rhombohedral ScAl3O6 (No. 146); DFT (r2SCAN); ρ: 4.00 g/cm3; energy above the convex hull of competing phases: 56 meV atom⁻¹; atomization energy per atom: 6.57 eV/atom
orthorhombic Co13Ni3 (No. 38); DFT (r2SCAN); G: 101 GPa; elastic modulus: 265 GPa